W4S5Se3 in Pm, Pm order with 55% unlike pairs
functional: DFT-LDA
remark: doubtful: it includes the strain energy of another functional's geometry
energy measured from that of the Pm ordering with an unlike-pair fraction of 35%: -6.998 meV per atom